First-principles data

monoclinic HgMg5O6 [No. 12] / SevenNet-0 (machine-learned potential) (remark: without LO-TO splitting) / highest Γ-point phonon frequency 583 cm-1
HfZrO4 [P-4m2], +3% uniaxial strain along [110] / PBE / strain energy 12.45 meV/atom / uniaxial stress σ (positive in tension) 11.77 GPa
monoclinic SnSSe [No. 12], -2.25% uniaxial strain along [010], other dimensions held / PBE+D3(BJ) / strain energy 4.619 meV/atom / uniaxial stress σ (positive in tension) -2.762 GPa
orthorhombic Cu7Ni [No. 65] / LAK / mean density of states in a window of roughly ±0.2 eV centred on E_F 0.350 states/eV per atom
monoclinic Ti3ZrSi4 [No. 6], +3.6% biaxial strain in the (001) plane, other dimensions held / PBEsol / mean density of states in a window of roughly ±0.2 eV centred on E_F 0.334 states/eV per atom / strain energy 41.45 meV/atom / average in-plane normal stress (+ tensile, − compressive) 11.36 GPa
tetragonal SnZrBa2O6 [No. 123] / MACE-MPA-0 (machine-learned potential) / B_0 138 GPa
tetragonal neodymium cuprate [No. 139], -0.75% biaxial strain in the (001) plane / HSE06 / calculated energy gap 0.0 eV
trigonal Ga2ScLuO6 [No. 164] / PBEsol / unit cell dimension a 3.352 angstrom / unit-cell edge length c 11.66 angstrom / volumetric mass density 6.664 g/cm3 / ⟨d_NN⟩ 1.979 angstrom
hexagonal GaInS2 [No. 187] / PBE+rVV10L / directionally averaged hole effective mass (harmonic mean) 0.344 mₑ
WMo [R-3m] / PBEsol / volumetric mass density 14.98 g/cm3 / ⟨d_NN⟩ 2.720 angstrom / unit cell dimension a 8.888 angstrom / unit-cell edge length c 5.440 angstrom
gallium(II) selenide, free-standing 2D crystal, -0.8% uniaxial strain along a shortest lattice vector / PBEsol / ionization potential 5.9 eV
Cu2SiO4 [I-42m] / LDA / unit cell dimension a 5.083 angstrom / unit-cell edge length c 5.776 angstrom / volumetric mass density 4.877 g/cm3 / ⟨d_NN⟩ 1.721 angstrom